DFT results

## Mo5RhAl2 [P-4m2]
r2SCAN+SOC results
calculated electronic band gap: 0.0 eV

## Sr6As3P [Cm]
HSE06 results
remark: doubtful: it relaxed to a cell whose proportions differ from the given one's by over 8%
calculated electronic band gap: 1.8 eV

## Pd8Ga [I4/mmm]
HSE12 results
V/N: 15 Å3/atom

## L21 VRu2Si, under 7.5 GPa pressure
r2SCAN+rVV10 results
remark: not the ground state
V/N: 13 Å3/atom

## Ga4AlP4Sb [Imm2], (001)-plane biaxial strain: -3%, cell clamped out of plane
HSE06 results
remark: without LO-TO splitting
ω_max(Γ): 481 cm^-1

## LaAg5 [P6/mmm]
PBEsol results
formation enthalpy: -0.2 eV/atom

## SrMg5N2Sb2 [I4/mmm]
LDA results
frequency of the highest optical mode at Γ in the computed cell: 499.5 cm^-1

## TaPt6Sn [P4/mmm]
HSE06 results
formation enthalpy: -0.7 eV/atom

## SnGe2Se6 [C2/c]
r2SCAN results
static εr: 10

## CrB-type YSi, +1.6% uniaxial deformation along [100], cell otherwise fixed
r2SCAN results
remark: without LO-TO splitting
ω_max(Γ): 332 cm^-1

## LuTiNO2 [I212121]
HSE06 results
calculated electronic band gap: 2.5 eV

## Ag2CuAsSe4 [I-4]
PET-MAD-S 1.6 (machine-learned potential) results
lowest zone-center optical phonon frequency (negative if imaginary): 16.88 cm^-1

## Al5Ga [C2]
HSE06 results
density of states within about 0.4 eV of the Fermi energy: 0.169 states/eV per atom

## CaPdO3 [P6322]
SG4 results
remark: doubtful
harmonic mean of the directional hole effective masses: 2.965 m_e

## ZnAlSiN3 [P21]
r2SCAN+rVV10 results
formation enthalpy: -1.2 eV/atom

## VNi5 [Cmmm]
PBEsol results
density of states within about 0.2 eV of the Fermi energy: 1.095 states/eV per atom
GH: 106.7 GPa
VRH-averaged elastic modulus E: 278.6 GPa
ν (Hill average): 0.305
longitudinal wave speed cL in a polycrystal: 6.510 km s⁻¹
polycrystalline shear wave velocity: 3.449 km s⁻¹